DFT results

Crystal & Case & Method & Remark & Result \\
\hline
(2×2)-O_hcp/Ru(0001) at θ_O = 0.25 & Al atom (bonded to O and 2 C, and to O of the surface) of intact adsorbed AlMe2(OiPr), coverage 0.99 per nm² & r2SCAN+rVV10 & - & bond distance R(Al–O) 1.86 angstrom; distance from Al to its nearest bonded C neighbour 1.96 angstrom; largest bonded Al–C distance 1.97 angstrom; interatomic distance of the Al-O bond (adsorbate to substrate) 1.86 angstrom; height z (z = 0 at the top heavy atom of the adsorbate-free surface) 1.7 angstrom \\
pristine NiSi(010) in the Pnma setting with b as the smallest lattice parameter & Al atom (in C4H10AlO; bonded to O and C, and to Ni and Si of the surface) of reacted AlMe2(OiPr) (split into C4H10AlO (on Ni and Si) and CH3 (on Si)), coverage 0.44 per nm² & r2SCAN+rVV10 & the thin slab distorts; the surface is metastable, as it has a lower form; other products may be lower & bond distance R(Al–O) 1.94 angstrom; bond distance R(Al–C) 1.97 angstrom; interatomic distance of the Al-Ni bond (adsorbate to substrate) 2.43 angstrom; interatomic distance of the Al-Si bond (adsorbate to substrate) 2.51 angstrom; height z (z = 0 at the top heavy atom of the adsorbate-free surface) 1.5 angstrom \\
α-cristobalite SiO$_{2}$(101) slab with single (Q3) silanols at a coverage of 4.9 nm⁻² & Al atom (bonded to O and 2 C, and to O of the surface) of intact adsorbed AlMe2(OiPr), coverage 0.61 per nm² & r2SCAN+rVV10 & - & bond distance R(Al–O) 1.79 angstrom; distance from Al to its nearest bonded C neighbour 1.95 angstrom; largest bonded Al–C distance 1.96 angstrom; interatomic distance of the Al-O bond (adsorbate to substrate) 1.97 angstrom; height z (z = 0 at the top heavy atom of the adsorbate-free surface) 1.6 angstrom \\
clean α-Al$_{2}$O$_{3}$(0001) surface & surface Al atom (bonded to 3 O; level with the surface's top heavy atom; one of 7 alike) & r2SCAN+rVV10 & - & bond distance R(Al–O) 1.69 angstrom \\